First-principles data

Compound; Symmetry; Case; Functional; Total spin moment m_s of the cell [μ_B]; Largest local spin magnetic moment μ_spin [μ_B]
BiLa3O3; C2/m; Hf dopant on a La site (site 1 of 3), on 1 of 18 sublattice sites; r2SCAN+rVV10; 1; 0.039